Computed values

monoclinic Nb6Cr (C2/m, No. 12) (+0.5% strain applied along the [100] axis) was studied in GFN1-xTB (tight binding), where its strain energy equals 0.118 meV/atom and its axial stress under uniaxial loading (tensile positive) equals 0.438 GPa.
rhombohedral YSc2AlN4 (R-3m, No. 166) (-1.6% equibiaxial strain in (10-10)) was studied in r2SCAN meta-GGA, where its strain energy equals 8.128 meV/atom and its mean biaxial stress (tension positive) equals -7.342 GPa.
LaAuS2 (P21/m) (+3.6% uniaxial strain along [100], other dimensions held) was studied in PET-OMat-S (machine-learned potential), where its strain energy equals 7.152 meV/atom and its axial stress under uniaxial loading (tensile positive) equals 1.979 GPa.
tetragonal AlBAs2 (P-4m2, No. 115) (-1% equibiaxial strain in (001)) was studied in DFT (PBEsol), where its strain energy equals 1.998 meV/atom and its mean biaxial stress (tension positive) equals -1.785 GPa.